We ran DFT-PBE on a 2D sheet of Zr3Hf2S10 (-1.2% biaxial strain in its plane) and found that its electron affinity χ is 5.29 eV.

We ran SevenNet-0 (machine-learned potential) on Li2NbOsSe6 (R3) and found that its lowest ω_opt(Γ) (< 0 if imaginary) is 36.78 cm⁻¹.